First-principles data

crystal & space group & case & theory & result \\
\hline
NiPd2Sn4 & Cm, no. 8 & (010) biaxial strain, ε∥ = -4.5%, ε⊥ = 0 & DFT (PBEsol) & N(E) within ~0.2 eV of EF 0.347 states/eV per atom; E_strained − E_unstrained 71.26 meV atom⁻¹; mean in-plane stress (negative in compression) -14.90 GPa \\
TiRe2S4Se2 & P3m1, no. 156 & pressure: 1 GPa & optB88-vdW & N(E) within ~0.2 eV of EF 0.615 states/eV per atom \\